First-principles data

crystal; space group; system; functional; remark; result
SnSiO4; P2; -; PBE; -; electron effective mass 0.53 mₑ
intermetallic Au2Pb; Fd-3m; (001) in-plane biaxial strain of +2%, no out-of-plane cell relaxation; PBEsol; without LO-TO splitting; highest phonon wavenumber at q = 0 (without LO–TO splitting) 166 cm⁻¹
tungsten molybdenum nitride (WMo3N4); P2/m; (010)-plane biaxial strain: +1.2%; r²SCAN; -; "density of electronic states g(E) within roughly 0.2 eV on either side of the Fermi level 0.463 states/eV per atom; strain-induced change in total energy 6.979 meV/atom; half-trace of the in-plane stress tensor (compression negative) 8.994 GPa"
copper scandium gallium oxide (Cu2ScGaO4); P-3m1; -; PBE; -; calculated band gap 0.64 eV